Simulation summary

We ran r2SCAN on orthorhombic Sr$_{4}$Cu$_{4}$Bi$_{3}$Sb [Imm2] and found that its G$_{Hill}$ is 33.11 GPa, its polycrystalline Young's modulus (Hill) is 80.81 GPa, its ΔH$_{mix}$ relative to SrCuBi (P63/mmc) and SrCuSb (P63/mmc) is 1.518 meV per atom, its Poisson's ratio (Voigt–Reuss–Hill average) is 0.220, its polycrystalline P-wave velocity is 3.667 km s⁻¹ and its polycrystalline transverse sound velocity is 2.196 km s⁻¹. We ran MACE-MPA-0 (machine-learned potential) on trigonal Ba$_{3}$Zr$_{2}$PbO$_{9}$ [P-3m1] and found that its G$_{Hill}$ is 71.85 GPa, its polycrystalline Young's modulus (Hill) is 182.5 GPa, its single-crystal elastic constant C11 is 225.9 GPa, its single-crystal elastic constant C12 is 83.28 GPa, its single-crystal elastic constant C13 is 87.96 GPa and its single-crystal elastic constant C33 is 221.3 GPa. When orthorhombic Ba$_{6}$Au$_{3}$SbAs$_{2}$ [Immm] is calculated with PBEsol, the G$_{Hill}$ is 22.01 GPa, the polycrystalline Young's modulus (Hill) is 55.68 GPa, the highest zone-center phonon frequency of the computed cell is 118.2 cm-1, the ΔH$_{mix}$ relative to Ba$_{2}$AuSb (Fm-3m) and Ba$_{2}$AuAs (Fm-3m) is -0.655 meV per atom, the Poisson's ratio (Voigt–Reuss–Hill average) is 0.265 and the polycrystalline P-wave velocity is 3.026 km s⁻¹. We ran MACE-MPA-0 (machine-learned potential) on In3P2As [Cc] and found that its G$_{Hill}$ is 26.22 GPa, its polycrystalline Young's modulus (Hill) is 69.21 GPa, its Poisson's ratio (Voigt–Reuss–Hill average) is 0.320, its hardness (Vickers, empirical estimate) is 3.959 GPa, its polycrystalline P-wave velocity is 4.526 km s⁻¹ and its polycrystalline transverse sound velocity is 2.329 km s⁻¹. We ran MACE-MPA-0+D3(BJ) (machine-learned potential) on Mg2Al3GaTe8 [C2] and found that its G$_{Hill}$ is 15.68 GPa, its polycrystalline Young's modulus (Hill) is 41.03 GPa, its highest zone-center phonon frequency of the computed cell is 325.1 cm-1, its ΔH$_{mix}$ relative to MgGa$_{2}$Te$_{4}$ (I-4) and MgAl$_{2}$Te$_{4}$ (I-4) is 0.400 meV per atom, its Poisson's ratio (Voigt–Reuss–Hill average) is 0.308 and its polycrystalline P-wave velocity is 3.534 km s⁻¹. We ran SevenNet-0+D3(BJ) (machine-learned potential) on orthorhombic BrCa₂ClFH [I2₁2₁2₁] (remark: doubtful: it relaxed to a cell whose proportions differ from the given one's by over 8%) and found that its G$_{Hill}$ is 21.35 GPa, its polycrystalline Young's modulus (Hill) is 55.28 GPa, its highest zone-center phonon frequency of the computed cell is 1057 cm-1, its ΔH$_{mix}$ relative to Ca$_{2}$HFBr$_{2}$ (P-4m2) and Ca$_{2}$HFCl$_{2}$ (P-4m2) is 10.97 meV per atom and its Poisson's ratio (Voigt–Reuss–Hill average) is 0.294. When orthorhombic Ti$_{4}$Mn$_{2}$Rh$_{4}$Au$_{2}$Al$_{3}$Ga [Fmm2] is calculated with PET-OMat-S (machine-learned potential), the G$_{Hill}$ is 67.38 GPa, the polycrystalline Young's modulus (Hill) is 179.0 GPa, the highest zone-center phonon frequency of the computed cell is 353.9 cm-1, the ΔH$_{mix}$ relative to Ti$_{2}$MnRh$_{2}$AuGa$_{2}$ (P-4m2) and Ti$_{2}$MnRh$_{2}$AuAl$_{2}$ (P-4m2) is -0.263 meV per atom, the Poisson's ratio (Voigt–Reuss–Hill average) is 0.328 and the polycrystalline P-wave velocity is 5.397 km s⁻¹. When tetragonal Rh$_{4}$Pt$_{5}$ [I4/mmm] is calculated with PET-MAD-S 1.6 (machine-learned potential), the G$_{Hill}$ is 91.03 GPa, the polycrystalline Young's modulus (Hill) is 241.9 GPa, the single-crystal elastic constant C11 is 363.0 GPa, the single-crystal elastic constant C12 is 160.1 GPa, the single-crystal elastic constant C13 is 186.1 GPa and the single-crystal elastic constant C33 is 328.7 GPa.